Simulation summary

## Ni3Pd4VGe4 (P-4m2, #115), Al_Ni (site 3 of 3), on 1 of 12 sublattice sites
PBEsol results
substitution energy: 1.07 eV

## Al4Co2Rh (R-3m, #166), (10-11) surface plane, 10.4 Å slab
HSE12 results
calculated band gap: 0.00 eV

## Ga5P2As2Sb (C2), In substituting for Ga (next to 2 As and 2 P), 1 in 15
rMS-RPBEl results
remark: doubtful: it includes the strain energy of another functional's geometry
substitution energy: 0.33 eV

## Zr3Sr2O8 (C2/m, #12)
LC-ωPBE results
volume: 15.3 Å³ per atom

## Au3Cu (Pm-3m), (311) surface, 7.2 Å film
PBEsol results
work function: 5.02 eV

## WGeAs (C2/m, #12), N_i (q = 0), 36-atom cell, chemical potentials of the pure elements
r2SCAN results
defect formation energy: 1.53 eV

## GaInAsSb (Cm, #8), (010) surface plane, 6.5 Å slab
sX-LDA results
calculated smallest direct gap: 0.800 eV

## Sn2ZrHfS8, (100)-cut slab, t ≈ 12 Å, outermost S atoms replaced with Se
HSE06 results
ionization potential: 6.26 eV

## ordered Hf0.25Zr0.75C (R-3m, #166), P_C (next to 6 Zr), on 1 of 16 sublattice sites
HSE06 results
substitution energy: -0.04 eV

## In2AuCa (Cmcm, #63), Na_Ca, on 1 of 8 sublattice sites
HSE06 results
remark: doubtful
substitution energy: 1.07 eV

## Mg2SeI2, Cl_Se in a sheet, on 1 of 9 sublattice sites
r2SCAN results
lattice constant a: 4.058 Å
height between the outermost atoms: 6.616 Å
mean distance from the doped site to its 6 nearest neighbours: 2.943 Å
change in area per atom: 0.865 %

## Zn3Ni4Fe (P4/mmm, #123), Pt_Ni (next to 4 Ni and 8 Zn), doped with 6.25% platinum
PBEsol results
density of states within about 0.4 eV of the Fermi level: 0.563 states/eV per atom
spin polarisation near the Fermi level: -25.56 %
net spin moment of the cell: 13.31 μB
largest spin moment on one atom: 2.632 μB